ZrVSe4 in P21
functional: PBEsol+DMFT
maximum dynamically screened moment of a d shell in the paramagnetic state: 1.273 μB
largest instantaneous d-shell magnetic moment: 2.078 μB

Y2CoNi3Si4 in P-4m2
functional: PBEsol+DMFT
maximum dynamically screened moment of a d shell in the paramagnetic state: 0.371 μB
largest instantaneous d-shell magnetic moment: 1.424 μB
quasiparticle mass renormalization: 1.297

ilmenite-type NiTiO3, point defect Mo_Ti, 25% Mo
functional: PBEsol+DMFT
remark: not the ground state
maximum dynamically screened moment of a d shell in the paramagnetic state: 1.864 μB
largest instantaneous d-shell magnetic moment: 2.093 μB

A15 V3Sb in Pm-3n, Ga substituting for Sb, 1 in 8
functional: PBEsol+DMFT
maximum dynamically screened moment of a d shell in the paramagnetic state: 0.191 μB
largest instantaneous d-shell magnetic moment: 1.917 μB

Ti4C3O in Cmmm
functional: PBEsol+DMFT
maximum dynamically screened moment of a d shell in the paramagnetic state: 0.068 μB
largest instantaneous d-shell magnetic moment: 1.500 μB

LaRh2Si2 in I4/mmm
functional: PBEsol+DMFT
maximum dynamically screened moment of a d shell in the paramagnetic state: 0.054 μB
largest instantaneous d-shell magnetic moment: 1.191 μB
quasiparticle mass renormalization: 1.043

FeCo5B2 in P21
functional: PBEsol+DMFT
maximum dynamically screened moment of a d shell in the paramagnetic state: 1.468 μB
largest instantaneous d-shell magnetic moment: 2.182 μB
quasiparticle mass renormalization: 2.130

Cr2MoVN4 in P-6m2, point defect Al_Cr, 25% Al
functional: PBEsol+DMFT
maximum dynamically screened moment of a d shell in the paramagnetic state: 0.714 μB
largest instantaneous d-shell magnetic moment: 2.013 μB

L12 CrPt3 in Pm-3m, Co substituting for Pt, 1 in 24
functional: PBEsol+DMFT
maximum dynamically screened moment of a d shell in the paramagnetic state: 3.437 μB
largest instantaneous d-shell magnetic moment: 3.700 μB

LaRhGa5 in P4/mmm
functional: PBEsol+DMFT
maximum dynamically screened moment of a d shell in the paramagnetic state: 0.027 μB
largest instantaneous d-shell magnetic moment: 1.169 μB

Mn2Rh4AlSi in P4/mmm
functional: PBEsol+DMFT
maximum dynamically screened moment of a d shell in the paramagnetic state: 3.888 μB
largest instantaneous d-shell magnetic moment: 4.001 μB

Rh2NiAl4 in R-3m, (0001) surface plane, 13.3 Å film
functional: PBEsol+DMFT
maximum dynamically screened moment of a d shell in the paramagnetic state: 0.033 μB
largest instantaneous d-shell magnetic moment: 1.085 μB
quasiparticle mass renormalization: 1.067

VCuAl in P4/nmm, (001) surface plane, 8.4 Å film
functional: PBEsol+DMFT
maximum dynamically screened moment of a d shell in the paramagnetic state: 0.242 μB
largest instantaneous d-shell magnetic moment: 1.901 μB
quasiparticle mass renormalization: 1.196

MgCo in Fd-3m, point defect V_Co (q = 0) (site 1 of 2), 24-atom cell
functional: PBEsol+DMFT
maximum dynamically screened moment of a d shell in the paramagnetic state: 0.797 μB
largest instantaneous d-shell magnetic moment: 1.522 μB

Ca3FeN3 in Cmcm, (001) surface plane, 9.9 Å film
functional: PBEsol+DMFT
maximum dynamically screened moment of a d shell in the paramagnetic state: 2.713 μB
largest instantaneous d-shell magnetic moment: 2.978 μB

TiPtSTe3 in P3m1, neutral Pt-on-Ti antisite, 24-atom cell
functional: PBEsol+DMFT
maximum dynamically screened moment of a d shell in the paramagnetic state: 0.256 μB
largest instantaneous d-shell magnetic moment: 1.504 μB

TiIrCoAl in F-43m, Pt substituting for Ir, 1 in 8
functional: PBEsol+DMFT
maximum dynamically screened moment of a d shell in the paramagnetic state: 0.794 μB
largest instantaneous d-shell magnetic moment: 1.549 μB

ZnMoO4 in P2/c, Ge substituting for O (2-fold site), 6.25% Ge
functional: PBEsol+DMFT
maximum dynamically screened moment of a d shell in the paramagnetic state: 1.791 μB
largest instantaneous d-shell magnetic moment: 2.192 μB

D022 VPt3, point defect Ni_Pt (site 1 of 2), 1 in 24
functional: PBEsol+DMFT
maximum dynamically screened moment of a d shell in the paramagnetic state: 0.722 μB
largest instantaneous d-shell magnetic moment: 2.004 μB

Mg2VO4 in Fd-3m
functional: PBEsol+DMFT
maximum dynamically screened moment of a d shell in the paramagnetic state: 0.972 μB
largest instantaneous d-shell magnetic moment: 1.525 μB

La3Ag2NiGa3 in P-62m
functional: PBEsol+DMFT
maximum dynamically screened moment of a d shell in the paramagnetic state: 0.081 μB
largest instantaneous d-shell magnetic moment: 1.016 μB
quasiparticle mass renormalization: 1.044

L12 MnNi3 in Pm-3m, Mg substituting for Mn, 25% Mg
functional: PBEsol+DMFT
maximum dynamically screened moment of a d shell in the paramagnetic state: 3.291 μB
largest instantaneous d-shell magnetic moment: 3.507 μB

TaCo5 in Cmmm
functional: PBEsol+DMFT
maximum dynamically screened moment of a d shell in the paramagnetic state: 0.557 μB
largest instantaneous d-shell magnetic moment: 1.540 μB
quasiparticle mass renormalization: 1.820

1T-VSe2 in P-3m1, I substituting for Se, 1 in 18
functional: PBEsol+DMFT
maximum dynamically screened moment of a d shell in the paramagnetic state: 0.771 μB
largest instantaneous d-shell magnetic moment: 2.009 μB